| Compound | Case | Theory | Remark | Segregation energy relative to an interstitial site in bulk RuAl (negative = favourable) [eV] |
|---|---|---|---|---|
| interstitial N at the Σ7 (321)[-111] symmetric tilt grain boundary in CsCl-type RuAl | most energetically favourable interstice, solute density of one atom per 1.00 nm² | r²SCAN | not checked against measurements | -0.70 |